DFT results

When the equilibrium [Ag(C2O4)(H2O)2]⁻ ⇌ [Ag(C2O4)(OH)]²⁻ + H2O + H⁺ in aqueous solution (ligand, in any protonation state: oxalate) is calculated with r2SCAN-D4/SMD//B3LYP-D4 with 12 explicit outer waters (remark: the same calculation in ωB97M-V/SMD missed its lab check; the method's mean absolute error on like measurements is 2.6 log units), the pKa at 25 °C is 6.9.
We ran PBE0-D3(BJ)/SMD//B3LYP-D4 with no outer waters and a literature proton hydration energy on [Sn(SO4)(H2O)3] = [Sn(SO4)(OH)(H2O)2]⁻ + H⁺ in aqueous solution (ligand, in any protonation state: sulfate) (remark: the same calculation in ωB97M-V/SMD missed its lab check; the method's mean absolute error on like measurements is 4.1 log units) and found that its pKa at 25 °C is 6.3.